Calculated properties

According to HSE06, Zr substituting for Al in BaAl2O4 (P6322) (1 in 12) has a unit cell dimension a of 5.262 Å, a c-axis length of 8.909 Å, a mean distance between the dopant and its 4 nearest neighbours of 1.966 Å and a change in average atomic volume of 2.359 %.

At the PBEsol level, CoAl$_3$ (P$\bar{3}$m1) shows a DOS near E$_F$ (about ±0.4 eV) of 0.583 states/eV per atom, a spin polarization P close to the Fermi level of -18.44 % and a largest on-site spin moment of 0.531 μB.